DFT results

formula & case & functional & remark & oxygen binding energy (positive when bound, relative to the free atom) for a charge-conserving reaction at q = +1 [eV] & oxygen binding energy (positive when bound, relative to the free atom) for a charge-conserving reaction at q = 0 [eV] & binding energy E_b with respect to a free O atom (E_F at the Si VBM, E_b > 0 if bound) [eV] & dissociation energy to release a free O atom with the Fermi level at midgap of Si (positive if bound) [eV] & energy gained on binding a free oxygen atom when the Fermi level lies at the conduction band minimum of silicon [eV] \\
\hline
regular Si-Si bond site with oxygen added near the interface between SiO2 and a (001)-oriented Si substrate (model 3) & at a depth of 1.6 Å in the Si from interface 1 & HISS & one site in one model; not checked against measurements & 6.93 & 7.09 & 7.09 & 7.09 & 7.09 \\